Simulation summary

When a threefold-coordinated Si atom with one dangling bond and three N neighbours, near the interface between Si<sub>3</sub>N<sub>4</sub> and the polar faces of GaN (5.1 Å into the amorphous Si3N4 from interface 2, the N face, (000-1), of GaN against Si3N4, total charge 0, reaction: Si• + H2 → Si-H + H) is calculated with RPBE + transition-state theory with a kT/h prefactor (remark: one path at one site in one model; not checked against measurements), the log₁₀ of the forward reaction rate (s⁻¹) including zero-point energy at 125 °C is 7.9 and the log₁₀ of the forward reaction rate (s⁻¹) including zero-point energy at 400 °C is 10.2.
When Si dangling bond back-bonded to two N and one O near the Si<sub>4</sub>O<sub>5</sub>N<sub>2</sub>/Si(001) interface (1.9 Å into the amorphous Si4O5N2 from interface 1, total charge 0, reaction: Si• + HF → Si-F + H) is calculated with r2SCAN + transition-state theory with a kT/h prefactor (remark: one path at one site in one model; the bonds that change differ from those named; the released atom ends up bonded, not free; may include a change elsewhere in the stack; not checked against measurements), the log₁₀ of the forward reaction rate (s⁻¹) including zero-point energy at 125 °C is 2.6 and the log₁₀ of the forward reaction rate (s⁻¹) including zero-point energy at 400 °C is 7.1.
When a regular Al-O bond near the interface of amorphous Al2O3 on amorphous In3GaZn2O8 (2.8 Å into the amorphous Al2O3 from interface 2, total charge 0, reaction: Al-O + H2O → Al-OH + H-O) is calculated with HISS + transition-state theory with a kT/h prefactor (remark: one path at one site in one model; the bonds that change differ from those named; may include a change elsewhere in the stack; not checked against measurements), the log₁₀ of the forward reaction rate (s⁻¹) including zero-point energy at 125 °C is 8.8 and the log₁₀ of the forward reaction rate (s⁻¹) including zero-point energy at 400 °C is 10.7.
We ran r2SCAN + transition-state theory with a kT/h prefactor on an O vacancy near the interface of amorphous HfO2 on amorphous InGaZnO4 (6.7 Å into the amorphous InGaZnO4 from interface 2, total charge +1, reaction: H in the O vacancy → the vacancy + H on a nearby anion) (remark: one path at one site in one model; not checked against measurements) and found that its log₁₀ of the forward reaction rate (s⁻¹) including zero-point energy at 125 °C is -5.0, its log₁₀ of the forward reaction rate (s⁻¹) including zero-point energy at 400 °C is 2.6, its base-10 logarithm of the reverse rate constant (s⁻¹) including zero-point energy at 125 °C is 4.6 and its base-10 logarithm of the reverse rate constant (s⁻¹) including zero-point energy at 400 °C is 8.2.
When near-interfacial V_O in an amorphous Al<sub>2</sub>O<sub>3</sub>/InGaZnO<sub>4</sub> bilayer, both layers amorphous (6.6 Å into the amorphous InGaZnO4 from interface 2, total charge +1, reaction: H in the O vacancy → the vacancy + H on a nearby anion) is calculated with r2SCAN + transition-state theory with a kT/h prefactor (remark: one path at one site in one model; not checked against measurements), the log₁₀ of the forward reaction rate (s⁻¹) including zero-point energy at 125 °C is -5.6, the log₁₀ of the forward reaction rate (s⁻¹) including zero-point energy at 400 °C is 2.2, the base-10 logarithm of the reverse rate constant (s⁻¹) including zero-point energy at 125 °C is -1.6 and the base-10 logarithm of the reverse rate constant (s⁻¹) including zero-point energy at 400 °C is 4.5.
When a threefold-coordinated Ga atom with one dangling bond and three N neighbours, near the interface between Si<sub>3</sub>N<sub>4</sub> and the polar faces of Al<sub>0.25</sub>Ga<sub>0.75</sub>N (0.6 Å into the Al0.25Ga0.75N from interface 1, the metal face, (0001), of Al0.25Ga0.75N against Si3N4, total charge 0, reaction: Ga-H + H′2 → Ga-H′ + HH′) is calculated with RPBE + transition-state theory with a kT/h prefactor (remark: one path at one site in one model; the bonds that change differ from those named; not checked against measurements), the log₁₀ of the forward reaction rate (s⁻¹) including zero-point energy at 125 °C is -0.4, the log₁₀ of the forward reaction rate (s⁻¹) including zero-point energy at 400 °C is 5.3, the base-10 logarithm of the reverse rate constant (s⁻¹) including zero-point energy at 125 °C is -0.4 and the base-10 logarithm of the reverse rate constant (s⁻¹) including zero-point energy at 400 °C is 5.3.
When normal In-O bond near the interface of a-HfO<sub>2</sub> on a-InGaZn<sub>4</sub>O<sub>7</sub> (0.7 Å into the amorphous InGaZn4O7 from interface 2, total charge 0, reaction: among the atoms of In-O + HF, a step that breaks Ga-F, Zn-O, Zn-O, Zn-O, O-Hf, Hf-O, Hf-O and O-H and forms Zn-F, Zn-O, Zn-O, O-Hf, O-Hf, Hf-O, Hf-O and O-H) is calculated with r2SCAN+rVV10 + transition-state theory with a kT/h prefactor (remark: one path at one site in one model; a more direct path may be much lower; an end point may not be fully relaxed; may include a change elsewhere in the stack; more than one step, with one saddle converged; not checked against measurements), the log₁₀ of the forward reaction rate (s⁻¹) including zero-point energy at 125 °C is -0.4, the log₁₀ of the forward reaction rate (s⁻¹) including zero-point energy at 400 °C is 5.3, the base-10 logarithm of the reverse rate constant (s⁻¹) including zero-point energy at 125 °C is 1.9 and the base-10 logarithm of the reverse rate constant (s⁻¹) including zero-point energy at 400 °C is 6.6.
When dangling bond on a silicon atom with two Si and one O nearest neighbors, in the vicinity of the interface of the Si(001)/SiO<sub>2</sub>/HfO<sub>2</sub> stack (0.5 Å into the Si from interface 4, the lower (001) face of Si against SiO2, total charge 0, reaction: Si-H + NH3 → Si-NH2 + H2) is calculated with r2SCAN+rVV10 + transition-state theory with a kT/h prefactor (remark: one path at one site in one model; not checked against measurements), the log₁₀ of the forward reaction rate (s⁻¹) including zero-point energy at 125 °C is -19.0 and the log₁₀ of the forward reaction rate (s⁻¹) including zero-point energy at 400 °C is -5.8.
We ran HSE06 + transition-state theory with a kT/h prefactor on near-interfacial V_O in an amorphous Al<sub>2</sub>O<sub>3</sub>/InGaZn<sub>4</sub>O<sub>7</sub> bilayer, both layers amorphous (6.7 Å into the amorphous InGaZn4O7 from interface 2, total charge 0, reaction: the O vacancy + H2 → 2 H on its cations) (remark: one path at one site in one model; not checked against measurements) and found that its log₁₀ of the forward reaction rate (s⁻¹) including zero-point energy at 125 °C is 4.3 and its log₁₀ of the forward reaction rate (s⁻¹) including zero-point energy at 400 °C is 8.1.
When a Si dangling bond (backed by two Si and one O) near the interface of SiO2 on Si(001) (model 3) (0.7 Å into the Si from interface 2, total charge +1, reaction: Si-H + H on an anion → bare Si + H2) is calculated with HISS + transition-state theory with a kT/h prefactor (remark: one path at one site in one model; the H2 is bound to the site; the same calculation in HSE06 missed its lab check), the log₁₀ of the forward reaction rate (s⁻¹) including zero-point energy at 125 °C is 10.8 and the log₁₀ of the forward reaction rate (s⁻¹) including zero-point energy at 400 °C is 11.9.
We ran HISS + transition-state theory with a kT/h prefactor on an interface-adjacent O vacancy for o-Hf<sub>0.5</sub>Zr<sub>0.5</sub>O<sub>2</sub>(100) on a-SiO<sub>2</sub> (5.0 Å into the amorphous SiO2 from interface 1, total charge 0, reaction: Si-Si + H2O → Si-OH + H-Si) (remark: one path at one site in one model; may include a change elsewhere in the stack; the start differs between HSE06 and r2SCAN; not checked against measurements) and found that its log₁₀ of the forward reaction rate (s⁻¹) including zero-point energy at 125 °C is -6.1 and its log₁₀ of the forward reaction rate (s⁻¹) including zero-point energy at 400 °C is 1.9.
When V_O near the interface of HfO<sub>2</sub>/SiO<sub>2</sub> on Si<sub>0.75</sub>Ge<sub>0.25</sub>(001) pseudomorphically strained to Si (0.3 Å into the Si0.75Ge0.25 from interface 1, the upper (001) face of Si0.75Ge0.25 against SiO2, total charge 0, reaction: Si-Si + H2O → Si-OH + H-Si) is calculated with RPBE + transition-state theory with a kT/h prefactor (remark: one path at one site in one model; not checked against measurements), the log₁₀ of the forward reaction rate (s⁻¹) including zero-point energy at 125 °C is -23.9, the log₁₀ of the forward reaction rate (s⁻¹) including zero-point energy at 400 °C is -8.6, the base-10 logarithm of the reverse rate constant (s⁻¹) including zero-point energy at 125 °C is -4.8 and the base-10 logarithm of the reverse rate constant (s⁻¹) including zero-point energy at 400 °C is 2.7.
When a Si dangling bond (backed by three Si) near the interface of SiO2 on Si0.75Ge0.25(001) strained to Si (0.8 Å into the Si0.75Ge0.25 from interface 2, total charge 0, reaction: Si• + HCl → Si-Cl + H) is calculated with r2SCAN+rVV10 + transition-state theory with a kT/h prefactor (remark: one path at one site in one model; the released atom ends up bonded, not free; not checked against measurements), the log₁₀ of the forward reaction rate (s⁻¹) including zero-point energy at 125 °C is 9.9, the log₁₀ of the forward reaction rate (s⁻¹) including zero-point energy at 400 °C is 11.4, the base-10 logarithm of the reverse rate constant (s⁻¹) including zero-point energy at 125 °C is -1.0 and the base-10 logarithm of the reverse rate constant (s⁻¹) including zero-point energy at 400 °C is 4.9.
When an O vacancy near the interface of amorphous Al2O3 on amorphous InGa3Zn2O8 (0.3 Å into the amorphous InGa3Zn2O8 from interface 1, total charge +1, reaction: H in the O vacancy → the vacancy + H on a nearby anion) is calculated with HSE06 + transition-state theory with a kT/h prefactor (remark: one path at one site in one model; not checked against measurements), the log₁₀ of the forward reaction rate (s⁻¹) including zero-point energy at 125 °C is -7.2, the log₁₀ of the forward reaction rate (s⁻¹) including zero-point energy at 400 °C is 1.2, the base-10 logarithm of the reverse rate constant (s⁻¹) including zero-point energy at 125 °C is -8.5 and the base-10 logarithm of the reverse rate constant (s⁻¹) including zero-point energy at 400 °C is 0.5.
We ran HISS + transition-state theory with a kT/h prefactor on an N DB with three Ga back bonds near the Al2O3/(0001) GaN interface (1.0 Å into the GaN from interface 2, the N face, (000-1), of GaN against Al2O3, total charge +1, reaction: among the atoms of N-H + H on an anion, a step that breaks N-H, O-H, Al-O, Al-O and Al-O and forms N-H, O-Al and O-H) (remark: one path at one site in one model; a more direct path may be much lower; more than one step, with one saddle converged; the reactants have a lower arrangement; not checked against measurements) and found that its log₁₀ of the forward reaction rate (s⁻¹) including zero-point energy at 125 °C is 2.5 and its log₁₀ of the forward reaction rate (s⁻¹) including zero-point energy at 400 °C is 7.0.
When normal Ga-O bond near the interface of a-HfO<sub>2</sub> on a-InGa<sub>3</sub>Zn<sub>2</sub>O<sub>8</sub> (1.6 Å into the amorphous InGa3Zn2O8 from interface 2, total charge 0, reaction: among the atoms of Ga-O + H2, a step that breaks Ga-O, In-O, In-O, Hf-O, Hf-H and H-H and forms In-H, O-Hf and O-H) is calculated with HISS + transition-state theory with a kT/h prefactor (remark: one path at one site in one model; a more direct path may be much lower; the reactants have a lower arrangement; not checked against measurements), the log₁₀ of the forward reaction rate (s⁻¹) including zero-point energy at 125 °C is 0.1 and the log₁₀ of the forward reaction rate (s⁻¹) including zero-point energy at 400 °C is 5.6.